First-principles data

Calculations on Zr₅Sb₄ in I4/m with r²SCAN yield a magnetic moment per atom of 0.0 μB per atom.
With HSE, we obtain for GeSi2H in P-3m1 a magnetic moment per atom of 0.0 μB per atom.
With r²SCAN, we obtain for V₁₆Se₁₅Cl in Fmm2 a magnetic moment per atom of 0.0 μB per atom.
With r²SCAN+rVV10, we obtain for antiperovskite Sc₃SnC a magnetic moment per atom of 0.0 μB per atom.
Calculations on CsTaSBr4 in C2 with HSE06+D3 yield a magnetic moment per atom of 0.0 μB per atom.
Calculations on ZrInSn in Cmcm with r²SCAN yield a magnetic moment per atom of 0.0 μB per atom.
With r²SCAN, we obtain for PrSn2 in Cmmm (remark: 4f moments left out) a magnetic moment per atom of 0.0 μB per atom.
With r²SCAN, we obtain for TiNbAlC in P3̄m1 a magnetic moment per atom of 0.0 μB per atom.